DFT results

transition-state theory on PBE0-D3(BJ) run on gas-phase reaction AlCl2(NiPr2) → AlHCl2 + iPrN=CMe2 (remark: not checked against measurements; the saddle lies below the separated products) finished: log10 of the high-pressure rate constant in s⁻¹ (200 °C) = -0.1, log10 of the high-pressure rate constant in s⁻¹ (300 °C) = 2.3, log10 of the high-pressure rate constant in s⁻¹ (400 °C) = 4.0
scalar-relativistic r2SCAN run on neutral Si atom interacting with a neutral W atom in vacuum, for the lowest-energy unrestricted determinant found (remark: spin-contaminated, so the true ground state's may differ) finished: net number of unpaired spins (0.45 Å apart) = 0.00
r2SCAN+rVV10 run on bare Mo(110) surface, dicarbonyl(methylcyclopentadienyl)(nitrosyl)molybdenum adsorbed on a full inhibitor layer of acetic acid (bound by AcOH → C2H3O* + O* + ½ H2; 3.9 per nm²), less one molecule per cell,, 1.54 nm² periodic slab model (remark: not checked against measurements) finished: molecular adsorption energy (negative if bound) = -2.69 eV
HISS run on interstitial hydrogen in amorphous indium zinc oxide (In:Zn = 5:1), 174-atom cell, configuration 2 (remark: a learned potential made the glass; not checked against measurements) finished: transition level below conduction band (+1/-1, between each charge's most stable site, counting only the hydride at -1) = -1.05 eV, transition level below conduction band (+1/-1, between each charge's most stable site) = -0.80 eV
RPBE on r2SCAN geometries run on cubic hafnium nitride (HfN) [Fm-3m, No. 225], Ru(N), Δμi ≤ 0 and vacancy E_f ≥ 0 as the only bounds on the rich limits, no limits from other compounds (remark: not checked against measurements) finished: solution energy (Hf-rich, Ru from bulk Ru) = 3.95 eV, solution energy (N-rich, Ru from bulk Ru) = 4.72 eV
r2SCAN+rVV10//rev-vdW-DF2 run on reaction CH2* → CH* + H* on Ir(111) precovered with 7.8 CH per nm², periodic surface cell of 1.03 square nanometres (remark: the same calculation in rev-vdW-DF2 missed its lab check on clean surfaces' barriers; the clean surface's value is doubtful) finished: energy of the transition state less that on the clean surface, both relative to the gas = 0.47 eV
rev-vdW-DF2 run on SiH2I2* dissociation into SiH2I* and I* on the Si-terminated C49-TiSi2(021) surface (a < c < b) (remark: not checked against measurements) finished: reaction energy (each species adsorbed separately) = -1.62 eV
r2SCAN+rVV10 run on free-standing (-111) slab of monoclinic (P21/c) ZrO2 with 2 cation layers, after in-plane lattice relaxation, areas referred to the as-cut slab, bare surfaces (remark: not checked against measurements) finished: mean bond length of O bound to 2 cations (at the surface) = 1.97 Å, mean Bader charge of O bound to 2 cations (at the surface) = -1.21 e, mean bond length of O bound to 3 cations (at the surface) = 2.13 Å, mean Bader charge of O bound to 3 cations (at the surface) = -1.33 e, mean bond length of O bound to 4 cations (at the surface) = 2.18 Å, mean Bader charge of O bound to 4 cations (at the surface) = -1.36 e
transition-state theory on optB88-vdW//r2SCAN+rVV10 (no better than guessing on published processes) run on amorphous MoO3 with 4.1 OH per nm² (a model of molybdenum's native oxide) versus amorphous SiO2 with 4.1 OH per nm², initial uptake of MoCl5 after the inhibitor butanethiol (100 Pa; a full layer wherever it stays), precursor at 10 Pa (remark: r2SCAN+rVV10 missed its lab check on sticking probabilities; first steps on ideal surfaces, not a film's selectivity; one patch of a glass that a learned potential made; the limits are for a further step that takes 1 s or no time; the slab has a lower form; this approach missed its lab check on selectivity; uptake on SiO2 may be too low; uptake on oxidised Mo is rough) finished: lower limit of log10 of the uptake rate on oxidised Mo over that on SiO2 (250 °C) = -10.2, lower limit of log10 of the uptake rate on oxidised Mo over that on SiO2 (400 °C) = -11.5, upper limit of log10 of the uptake rate on oxidised Mo over that on SiO2 (250 °C) = 0.0, upper limit of log10 of the uptake rate on oxidised Mo over that on SiO2 (400 °C) = 0.4
a collision-limit estimate on ωB97M(2)//PBE0-D3(BJ) run on gas-phase reaction InCl3(NH2Me) → InCl3 + MeNH2 (remark: not checked against measurements) finished: log10 of an upper bound on the high-pressure rate constant in s⁻¹ (200 °C) = 2.5, log10 of an upper bound on the high-pressure rate constant in s⁻¹ (300 °C) = 5.2, log10 of an upper bound on the high-pressure rate constant in s⁻¹ (400 °C) = 7.1
HISS run on V_O–N complex near the a-SiO2/a-InGaZnO4 interface, model 2, 1.3 angstroms inside the InGaZnO4 (amorphous) from interface 2 (remark: one site in one model; a lower structure may be missing; includes a wider rearrangement of the stack; not checked against measurements) finished: binding energy (positive if bound) relative to a free N atom (charge +2 before and after) = 2.55 eV, binding energy (positive if bound) relative to a free N atom (Fermi level at mid-gap of amorphous InGaZnO4) = 2.82 eV
LAK on r2SCAN geometries run on a-In–Ga–Zn–O with cation ratio In:Ga:Zn = 3:1:2, O atom (bonded to 1 Ga and 2 Zn; 3.04 Å from the defect) at an O vacancy (charge +2; the missing O was bonded to 3 In and 1 Ga; nearest metals Ga at 2.2 Å, In at 2.3 Å, In at 2.4 Å, In at 2.5 Å and Zn at 3.2 Å) (remark: such values missed their lab check; a learned potential made the glass) finished: quadrupole coupling C_Q of ¹⁷O = 4.65 MHz
PBEsol on r2SCAN geometries run on cubic ruthenium aluminide (RuAl) [Pm-3m, No. 221], Pd substituting for Al at the (112) antiphase boundary, fault vector 1/2[11-1], slid laterally off the ideal configuration (remark: not checked against measurements; may be too low, as whole planes slid) finished: segregation energy (on the site nearest the fault plane, negative if bound) = -1.083 eV
transition-state theory on rev-vdW-DF2//r2SCAN+rVV10 run on a-SiO2 (4.1 OH/nm²), reaction O-H* + Ru(PhEt)(Et-chd) → O-Ru(PhEt)(Et-chd·H)* (Ru(PhEt)(Et-chd) = (1-ethyl-1,4-cyclohexadiene)(ethylbenzene)ruthenium) at a full inhibitor layer of (dimethylamino)trimethylsilane (bound by SiMe3(NMe2) + H* → SiC3H9* + C2H7N; 2.8 per nm²), 1.45 nm² surface unit cell, gas-phase pressure of 10 Pa (remark: not checked against measurements; a higher saddle may lie on the way; a spectator ligand has slipped on or left its metal; an unconfirmed saddle; crowded by its periodic images; one patch of a glass that a learned potential made; the slab has a lower form; with estimated vibrations) finished: Arrhenius activation energy of the reaction from the adsorbed state (250 °C) = 3.90 eV, log10 of the rate constant of the reaction from the adsorbed state in s⁻¹ (250 °C) = -24.5, log10 of the forward rate per site in s⁻¹, ignoring the reverse reaction (250 °C) = -34.9
a mean-field microkinetic model on rev-vdW-DF2 (worse than guessing on published processes) run on Rh thermal ALD process [RhCl(CO)2]2/H2 on Rh(111), doses: 10 Pa for 2 s then 100 Pa for 10 s, with 5 s purges (remark: this model missed its lab check; the model has no sink for the precursor's carbon, so any that stays limits growth) finished: lowest temperature of the ALD window (scanned from 50 to 400 °C) = 100 °C
LDA run on zinc- and silicon-codoped wurtzite GaN, with 4.17% and 4.17% of cation sites occupied, respectively, fully relaxed Ga44Zn2Si2N48 supercell, one special quasi-random structure (remark: not checked against measurements) finished: longitudinal sound speed along c at open circuit = 8.20 km/s
HISS run on H interstitial near the amorphous Al2O3/amorphous InGaZnO4 interface, on the a-InGaZnO4 side, 4.7 Å from interface 1, bonds: 1 O at charge +1, 1 In and 1 Zn at charge -1 (remark: one site in one model; one charge is only metastable; the glass itself may hold the carrier; includes a wider rearrangement of the stack; not converged with the cell's size; its depth differs with its charge; the same calculation in HSE06 missed its lab check) finished: transition level above valence band of amorphous InGaZnO4 (+1/-1) = 4.06 eV
detailed balance with unit sticking on optB88-vdW//rev-vdW-DF2 run on SiCl2 on Si-terminated Mo3Si(110) (remark: the same calculation in rev-vdW-DF2 missed its lab check on binding energies) finished: log10 of the desorption rate constant in s⁻¹ (200 °C) = -6.7, log10 of the desorption rate constant in s⁻¹ (300 °C) = -2.6, log10 of the desorption rate constant in s⁻¹ (400 °C) = 0.3
PBE0-D3(BJ)//ωB97X-D3(BJ) run on the gas-phase dissociative electron attachment e⁻ + TiI4 → TiI3⁻ + I (remark: not checked against measurements) finished: thermochemical threshold energy at 0 K = -0.13 eV
r2SCAN run on P21/c HfO2 with 12.5% of the cations replaced by Y, charge-balanced by O vacancies at 3.12% site concentration, fully relaxed Hf28Y4O62 supercell, one special quasi-random structure (remark: not checked against measurements) finished: energy relative to the polar Pca21 phase = -35.2 meV per formula unit
r2SCAN with semicore states run on Ga2O3 in the amorphous state, O atom (bonded to 3 Ga at 1.84 to 1.94 Å), sample 3, generated by quenching, no defect introduced (remark: such values missed their lab check; a learned potential made the glass) finished: quadrupole coupling C_Q of ¹⁷O = 4.05 MHz
RPBE//rev-vdW-DF2 run on AlH(CH3)F adsorbed at the Al-terminated γ-TiAl(110) surface (remark: the same calculation in rev-vdW-DF2 missed its lab check on binding energies) finished: harmonic free energy of adsorption at 10 Pa (200 °C) = 0.07 eV, harmonic free energy of adsorption at 10 Pa (300 °C) = 0.33 eV, harmonic free energy of adsorption at 10 Pa (400 °C) = 0.60 eV
PBEsol on r2SCAN geometries run on hexagonal ruthenium (Ru) [P63/mmc, No. 194], Ni diffusing by the vacancy mechanism, substitutional on the Ru site, paired with V_Ru (remark: not checked against measurements) finished: migration barrier (in all three dimensions) = 2.11 eV, top of the highest hop in which the guest moves (above the lowest guest-vacancy pair) = 1.78 eV, solute-vacancy binding energy (positive if they attract) = 0.15 eV
HSE06 run on molybdenite (molybdenum disulfide) [P63/mmc, No. 194], As(i) finished: distance from the As atom to its nearest neighbour, S (charge +3) = 2.45 Å, distance from the As atom to its nearest neighbour, S (charge +2) = 2.46 Å, distance from the As atom to its nearest neighbour, S (charge +1) = 2.47 Å, distance from the As atom to its nearest neighbour, S (charge -1) = 2.04 Å
TASK on r2SCAN+rVV10 geometries run on shorted parallel-plate capacitor made of (0001)-oriented WZ Al0.67Sc0.33N and (111)-oriented, titanium-terminated TiN electrodes, 8 cation planes thick, ordered alloy with zigzag chains of the rarer cation, at +2% biaxial strain, rock-salt TiN strained to fit the film, abrupt single-domain model (remark: the same calculation in HSE06 missed its lab check) finished: electron barrier (interface that the polarization points away from) = 0.66 eV, electron barrier (interface that the polarization points toward) = 1.83 eV, hole barrier (interface that the polarization points away from) = 3.00 eV, hole barrier (interface that the polarization points toward) = 1.83 eV
LAK on r2SCAN geometries run on Ga-Zn-O in the amorphous phase (Ga:Zn at. ratio 1:1), O atom (bonded to 2 Ga and 1 Zn; 3.05 Å from the defect) at an O vacancy (charge +2; the missing O was bonded to 1 Ga and 2 Zn; nearest metals Ga at 1.8 Å, Zn at 2.1 Å, Zn at 2.2 Å, Ga at 3.2 Å and Zn at 3.5 Å) (remark: such values missed their lab check; a learned potential made the glass) finished: quadrupole coupling C_Q of ¹⁷O = 5.07 MHz
r2SCAN ΔSCF on HSE06 geometries run on Al2O3-on-germanium system with (001) substrate orientation, Ge atom (bonded to 4 Ge at 2.44 to 2.47 Å; 7.6 Å into the Ge from the interface) in a stack (remark: atoms' shifts narrowly missed their lab check; one small model of the interface) finished: core-level Ge 2p binding-energy shift (relative to the mean line inside the Ge) = 0.00 eV
PBEsol ΔSCF on r2SCAN+rVV10 geometries run on pristine W(110), surface W atom (bonded to 2 H and 10 W, and to C and Hf of the adsorbate; 0.1 Å above the adsorbate-free surface's top heavy atom) beside reacted HfCp2Cl2 (split into C10H9ClHf (on W), H (on W) and Cl (on W)), at a coverage of 0.88/nm² (remark: its lab check passed, but had no case like this; other products may be lower) finished: core-level W 4f7/2 binding energy (from the Fermi level, calibrated to one measured line) = 31.42 eV, core-level W 4f7/2 binding-energy shift (relative to the substrate's own line) = 0.03 eV
r2SCAN run on m-hafnium oxide, C(O), charge +4, at a 3-fold site of O, C1 symmetry, atom: the defect's C, with 2 O and 2 Hf as neighbours finished: single-atom (Einstein) wavenumber (stiffest axis, with all other atoms held) = 1081 cm-1, single-atom (Einstein) wavenumber (middle axis, with all other atoms held) = 989 cm-1, single-atom (Einstein) wavenumber (softest axis, with all other atoms held) = 519 cm-1
HSE06 on r2SCAN geometries run on In-Ga-O in the amorphous phase (In:Ga at. ratio 1:2), O atom (bonded to 2 In and 1 Ga; 3.77 Å from the defect) at an O vacancy (charge +2; the missing O was bonded to 1 In and 2 Ga; nearest metals Ga at 1.7 Å, Ga at 1.9 Å, In at 2.2 Å, In at 3.2 Å and Ga at 3.5 Å) (remark: such values missed their lab check; a learned potential made the glass; the sign means little, as η is near 1) finished: quadrupole coupling C_Q of ¹⁷O = 4.43 MHz
PBE0-D3(BJ)//ωB97X-D3(BJ) run on gas-phase ion-pair formation e⁻ + Htfac → tfac⁺ (rearranged) + H⁻ + e⁻, parent molecule: trifluoroacetylacetone (enol), tfac: the neutral radical of the trifluoroacetylacetonato ligand (remark: not checked against measurements) finished: thermochemical threshold energy at 0 K = 12.33 eV
ωB97M-V/SMD//B3LYP-D4 with 12 explicit outer waters run on [Pd(NH3)4]²⁺(aq), singlet, square-planar structure (remark: a structure keeps a stray imaginary mode) finished: total intrinsic atomic orbital charge on the outer waters = 0.25 e